crystal & symmetry & method & result \\
\hline
cubic AgCu$_{4}$Gd & F$\bar{4}$3m, no. 216 & DFT-r2SCAN & per-atom electron population of the occupied Ag(4d) states 9.8; Ag 4d-band center vs. E$_{F}$ (occupied states) -5.10 eV \\
tetragonal BiAgSrF$_{6}$ & P4$_{2}$nm, no. 102 & DFT-r2SCAN & per-atom electron population of the occupied Ag(4d) states 10; centroid of the occupied Ag 4d PDOS (E$_{VBM}$ = 0) -0.79 eV; per-atom electron population of the occupied Bi(6s) states 1.9; centroid of the occupied Bi 6s PDOS (E$_{VBM}$ = 0) -8.23 eV; per-atom electron population of the occupied Bi(6p) states 0.9; centroid of the occupied Bi 6p PDOS (E$_{VBM}$ = 0) -5.11 eV \\
C20H26Cl6N6O4Pu & P-1 & r2SCAN+rVV10 & per-atom electron population of the occupied Cl(3p) states 5.5; centroid of the occupied Cl 3p PDOS (E$_{VBM}$ = 0) -2.19 eV \\
monoclinic LaKSiS$_{4}$ & P2$_{1}$, no. 4 & r2SCAN+rVV10 & per-atom electron population of the occupied S(3p) states 4.8; centroid of the occupied S 3p PDOS (E$_{VBM}$ = 0) -1.81 eV \\
Na3Cr(CO3)(PO4) & P21/m & r2SCAN+U & per-atom electron population of the occupied O(2p) states 5.0; centroid of the occupied O 2p PDOS (E$_{VBM}$ = 0) -5.34 eV \\
Cu5AuZn6 & Cmmm & DFT-r2SCAN & per-atom electron population of the occupied Cu(3d) states 9.8; Cu 3d-band center vs. E$_{F}$ (occupied states) -3.36 eV; per-atom electron population of the occupied Au(5d) states 9.8; Au 5d-band center vs. E$_{F}$ (occupied states) -5.50 eV; per-atom electron population of the occupied Zn(3d) states 10; Zn 3d-band center vs. E$_{F}$ (occupied states) -7.81 eV \\
orthorhombic NiMoP$_{2}$ & Pnma, no. 62 & DFT-r2SCAN & per-atom electron population of the occupied Mo(4d) states 5.5; Mo 4d-band center vs. E$_{F}$ (occupied states) -3.77 eV; per-atom electron population of the occupied Ni(3d) states 8.8; Ni 3d-band center vs. E$_{F}$ (occupied states) -3.06 eV; per-atom electron population of the occupied P(3p) states 3.5; P 3p-band center vs. E$_{F}$ (occupied states) -5.24 eV \\
orthorhombic Au$_{6}$HfY & Pmm2, no. 25 & DFT-r2SCAN & per-atom electron population of the occupied Y(4d) states 2.3; Y 4d-band center vs. E$_{F}$ (occupied states) -3.32 eV; per-atom electron population of the occupied Hf(5d) states 3.1; Hf 5d-band center vs. E$_{F}$ (occupied states) -3.11 eV; per-atom electron population of the occupied Au(5d) states 9.6; Au 5d-band center vs. E$_{F}$ (occupied states) -4.88 eV \\
orthorhombic Al$_{5}$Ag$_{3}$Sr$_{2}$ & Ibam, no. 72 & DFT-r2SCAN & per-atom electron population of the occupied Ag(4d) states 9.8; Ag 4d-band center vs. E$_{F}$ (occupied states) -5.47 eV; per-atom electron population of the occupied Al(3p) states 2.5; Al 3p-band center vs. E$_{F}$ (occupied states) -2.54 eV \\
rhombohedral InScRb$_{2}$Br$_{6}$ & R$\bar{3}$, no. 148 & r2SCAN+rVV10 & per-atom electron population of the occupied Br(4p) states 5.5; centroid of the occupied Br 4p PDOS (E$_{VBM}$ = 0) -2.39 eV \\
triclinic ZrFeF$_{6}$ & P$\bar{1}$, no. 2 & r2SCAN+U & per-atom electron population of the occupied Fe(3d) states 6.1; centroid of the occupied Fe 3d PDOS (E$_{VBM}$ = 0) -3.31 eV; per-atom electron population of the occupied Zr(4d) states 1.5; centroid of the occupied Zr 4d PDOS (E$_{VBM}$ = 0) -6.37 eV; per-atom electron population of the occupied F(2p) states 5.6; centroid of the occupied F 2p PDOS (E$_{VBM}$ = 0) -5.41 eV \\
monoclinic AuAgTe$_{2}$S$_{2}$ & P2/c, no. 13 & r2SCAN+rVV10 & per-atom electron population of the occupied Te(5p) states 4.1; Te 5p-band center vs. E$_{F}$ (occupied states) -3.36 eV; per-atom electron population of the occupied S(3p) states 4.5; S 3p-band center vs. E$_{F}$ (occupied states) -3.89 eV \\
monoclinic TcPbCl$_{6}$ & C2/m, no. 12 & r2SCAN+rVV10 & per-atom electron population of the occupied Pb(6s) states 2.0; centroid of the occupied Pb 6s PDOS (E$_{VBM}$ = 0) -6.63 eV; per-atom electron population of the occupied Pb(6p) states 1.2; per-atom electron population of the occupied Tc(4d) states 5.1; centroid of the occupied Tc 4d PDOS (E$_{VBM}$ = 0) -2.90 eV; per-atom electron population of the occupied Cl(3p) states 5.4 \\
monoclinic rubidium copper trichloride (RbCuCl$_{3}$) & C2/c, no. 15 & r2SCAN+U+rVV10 & per-atom electron population of the occupied Rb(4p) states 6.0; centroid of the occupied Rb 4p PDOS (E$_{VBM}$ = 0) -8.96 eV; per-atom electron population of the occupied Cu(3d) states 9.3; centroid of the occupied Cu 3d PDOS (E$_{VBM}$ = 0) -3.40 eV; per-atom electron population of the occupied Cl(3p) states 5.6; centroid of the occupied Cl 3p PDOS (E$_{VBM}$ = 0) -1.86 eV \\
monoclinic Zn$_{4}$CuPt & C2/m, no. 12 & DFT-r2SCAN & per-atom electron population of the occupied Pt(5d) states 9.4; Pt 5d-band center vs. E$_{F}$ (occupied states) -3.67 eV; per-atom electron population of the occupied Cu(3d) states 9.8; Cu 3d-band center vs. E$_{F}$ (occupied states) -3.32 eV; per-atom electron population of the occupied Zn(3d) states 10; Zn 3d-band center vs. E$_{F}$ (occupied states) -7.84 eV \\
tetragonal Zn$_{2}$PdRh & P4/mmm, no. 123 & DFT-r2SCAN & per-atom electron population of the occupied Rh(4d) states 8.8; Rh 4d-band center vs. E$_{F}$ (occupied states) -1.91 eV; per-atom electron population of the occupied Pd(4d) states 9.6; Pd 4d-band center vs. E$_{F}$ (occupied states) -3.03 eV; per-atom electron population of the occupied Zn(3d) states 10; Zn 3d-band center vs. E$_{F}$ (occupied states) -6.96 eV \\